Compound & Symmetry & System & Theory & QTAIM atomic charge of Ge in the ground state [e] & Change in Ge Bader charge relative to the perfect crystal [e] \\
\hline
diamond-cubic Ge & Fd-3m & interstitial F next to interstitial F, at the measured lattice, charge 0, atom: Ge with 4 Ge at 2.39 to 2.45 Å and 1 F at 2.65 Å, 2.6 Å from the defect & r2SCAN meta-GGA & 0.03 & 0.03 \\